DFT results

According to r²SCAN, Ni2ScO4 (space group I41/a) has a net magnetic moment of 0.0 μB per atom.

At the r²SCAN level, BaCaMgP2 (space group Cmc2_1) shows a lattice thermal conductivity in its best direction at 300 K by the Boltzmann equation in r2SCAN of 3.64 W/(m K).

According to r²SCAN, Ti5In2Sb (space group I4/mcm) has a volume of 19 Å³ per atom.

At the HSE level, chalcopyrite cadmium silicon arsenide shows a calculated least direct gap of 1.43 eV and a calculated band gap with spin-orbit coupling of 1.39 eV. When it is measured, the band gap is 1.55 eV (chalcopyrite, at Γ) and the band gap is 1.55 eV (chalcopyrite, 298 K, direct).

According to r²SCAN, α-BFO has a lowest optical vibration at Γ of 81 cm⁻¹.

According to HSE, Cu2ZnGeSeS3 (space group Cm) has a calculated least direct gap of 1.46 eV, a density of 4.65 g/cm³ and an energy above competing phases of 11 meV/atom.

At the r²SCAN level, Al2SnO4 (space group Ama2) shows a volume of 14 Å³ per atom.

According to r²SCAN, Sm2Mn2O7 (space group Fd-3m) has a shear modulus of 113 GPa and a Young's modulus of 285 GPa.

According to HSE, cubic perovskite strontium stannate has a calculated band gap of 3.1 eV. Experimentally, SrSnO3 (Pnma) has a band gap of 4.16 eV.

At the r²SCAN level, In2TeS4 (space group C2/m) shows an electronic permittivity by r2SCAN of 7.92.

At the HSE level, Mg2VF6 (space group P4_2/mnm) shows a free path beyond which half of the heat is carried at 300 K by the Boltzmann equation in HSE06 of 23.5 nm and a share of the heat-carrying phonons' scattering that is by four-phonon collisions at 300 K by the Boltzmann equation in HSE06 of 7.4 %.

At the r²SCAN level, La2MgIn8 (space group P4/mmm) shows a net magnetic moment of 0.0 μB per atom.

At the HSE06+D3 level, calcium chloride hydroxide (Ca(OH)Cl) (space group P6_3mc) shows a highest vibration at Γ, without the longitudinal shift, in HSE06 of 3814 cm⁻¹, a share of the strongest infrared line in the strength of all, in HSE06 of 33 %, a strength of the strongest infrared line in HSE06 of 479 km/mol per formula unit and a strength per volume of all the infrared lines in HSE06 of 23.58 km/mol per Å³.

According to r2SCAN+U, Sr2MnHfO6 (space group I4/m) has a volume of 12 Å³ per atom.

At the r²SCAN level, HfTaNi6 (space group P-6m2) shows a net magnetic moment of 0.0 μB per atom.

At the r²SCAN level, Al2Te3 (space group Cc) shows a formation energy of -0.5 eV per atom. Experiment gives Al2Te3 (phase not stated) a formation enthalpy of -78 kcal/mol (298 K, combustion microbomb calorimetry).

At the r²SCAN level, Zn2Sn2SbP3 (space group C2) shows an electronic permittivity by r2SCAN of 12.45.

At the r²SCAN level, a (310) slab of AgZnInSe3 (space group C222_1) shows a surface energy of 0.3 J/m².

At the r²SCAN level, ZrCoBe (space group Pnma) shows a density of 6.54 g/cm³, an energy above competing phases of 45 meV/atom, a cohesive energy of 4.99 eV/atom and a states at Fermi level of 0.56 per eV per atom.

According to r²SCAN, Ba3Nb2O7 (space group I4/mmm) has a bulk modulus of 142 GPa.

At the r²SCAN level, the (100) surface of Sr3Ta4O12 (space group Im-3) shows a surface energy of 1.2 J/m².

At the r²SCAN level, YWN2 (space group P-1) shows a density of 10.54 g/cm³ and a cohesive energy of 6.48 eV/atom.

According to r²SCAN, TmOF (space group P2_1/c) has a lattice thermal conductivity in its best direction at 300 K by the Boltzmann equation in r2SCAN of 10.21 W/(m K).

According to r²SCAN, TaNbO2N2 (space group P21) has a bulk modulus of 276 GPa.